First-principles data

Calculations on a free-standing (111) film of 5 cation layers cut from polar orthorhombic (Pca21) Hf0.5Zr0.5O2 (polar axis c, Hf and Zr in alternate planes, at +3% biaxial strain, with 1 × (OH⁻ added on the positive face and H⁺ added on the negative face) per 48 Å² cell) with LDA on r²SCAN+rVV10 geometries (remark: not checked against measurements; sensitive to the arrangement of H) yield a vacuum level on the side the polarization points toward minus that on the opposite side of 0.85 eV. With r²SCAN on r²SCAN+rVV10 geometries, we obtain for a free-standing HfO2 slab (parent phase: polar orthorhombic Pca21, orientation: (011), cation layers: 8) (polar axis along c, 4 H2O adsorbed on each surface per 37 Å² cell) (remark: not checked against measurements; some molecules are loosely bound and turn easily; sensitive to the arrangement of H) a vacuum level on the side the polarization points toward minus that on the opposite side of -1.32 eV.